First-principles data

formula	symmetry	theory	result
Eu1 Na1 Pd2 Sn4	Amm2	r²SCAN	D(E_F) with spin-orbit interaction 0.56 per eV per atom
CaNiBi2	P4/nmm	r2SCAN+rVV10	D(E_F) with spin-orbit interaction 0.62 per eV per atom
Co1 Hf2 Mn3	R-3m	r²SCAN	D(E_F) with spin-orbit interaction 0.42 per eV per atom; atomization energy per atom with SOC 4.61 eV/atom
Ga1 Ir4 Sc2 Si3	P-4m2	r²SCAN	D(E_F) with spin-orbit interaction 0.52 per eV per atom
Cu1 Ga5 Hf1	P4/mmm	r²SCAN	D(E_F) with spin-orbit interaction 0.31 per eV per atom
Na4PaHf3S8	R-3m	r²SCAN	D(E_F) with spin-orbit interaction 0.30 per eV per atom
Ag1 Cl6 Na2 Sn1	R3	r2SCAN+rVV10	D(E_F) with spin-orbit interaction 0.29 per eV per atom
Nb2 Se4 Te2 Ti1	Cm	r2SCAN+rVV10	D(E_F) with spin-orbit interaction 0.38 per eV per atom